First-principles data

Ga2B2P3Sb (R3m) / HSE06 / calculated lowest direct bandgap: 1.263 eV
CaMgO2 (P4/nmm) / MS2 / calculated lowest direct bandgap: 3.440 eV
α-quartz GeO2, biaxially strained by +1.5% in the (0001) plane / HSE06 / calculated lowest direct bandgap: 5.548 eV / E_strained − E_unstrained: 1.342 meV per atom / avg. in-plane stress (+ = tension): 1.028 GPa; vs experimental value: unstrained GeO2 (hexagonal, quartz type, P3121): band gap 6.6 eV
HfTiRuPtSb2 (Cc), +0.8% axial strain in the [010] direction / DSH+SOC / calculated lowest direct bandgap: 1.455 eV
Ca2CO4 (Pnma), at the lattice parameters of Ca2SiO4 / HSE06 / calculated lowest direct bandgap: 5.066 eV
ordered AlAs0.8Sb0.2 (I-4), +0.8% axial strain in the [001] direction / DD-RSH-CAM / calculated lowest direct bandgap: 2.357 eV
In2Al3As4Sb (Cm), on the lattice of In2Al3P4Sb / SCAN / calculated lowest direct bandgap: 1.530 eV
Ca3MgO4 (Cmmm), -0.8% uniaxial strain along [001] / r²SCAN / calculated lowest direct bandgap: 4.526 eV
Al3P2Sb (I-4m2), +2% axial strain in the [001] direction / TASK / calculated lowest direct bandgap: 2.080 eV
Rb2ZrCl2I4 (C2/m) / MS1 / calculated lowest direct bandgap: 2.411 eV
LiHg2AlSe4 (I-4) / DD-RSH-CAM / calculated lowest direct bandgap: 2.172 eV
ordered Ba0.25Ca0.75Se (P4/mmm), 2 GPa / DSH / calculated lowest direct bandgap: 3.459 eV
GeSiC (Imm2), +1.5% axial strain in the [100] direction / HSE12 / calculated lowest direct bandgap: 0.707 eV / E_strained − E_unstrained: 2.840 meV per atom / uniaxial stress (tension positive): 4.256 GPa
Sr3Al2O6 (I4/mmm), at 6 GPa / r²SCAN / calculated lowest direct bandgap: 2.767 eV; vs experimental value: Sr3Al2O6 (Pa-3) at ambient pressure: band gap 6.3 eV
Na2ThAu2Te4 (C2/m) / r2SCAN50 / calculated lowest direct bandgap: 3.236 eV
AlBiO3 (C2/m), +2% (001) biaxial strain, out-of-plane dimension fixed / GW (G0W0@r2SCAN) / calculated lowest direct bandgap: 4.791 eV